Calculated properties

Crystal  Space group  Case  Theory  Remark  Result
AlTi₃Mn₂S₈  R-3m  -  HISS  -  net spin moment 0.5 μB/atom
TiMn₂ZnO₆  R3  ε_biax = -0.75% in the (0001) plane  r2SCAN+rVV10  doubtful  hole effective mass (harmonic mean over directions) 2.371 mₑ
NiPtBa₂S₆  Fm-3m  -  DFT-r2SCAN  -  theoretical VBM–CBM gap 0.0 eV
Mg5Sc3  I4/mmm  -  DFT-HSE06  -  ΔH_f 0.0 eV atom⁻¹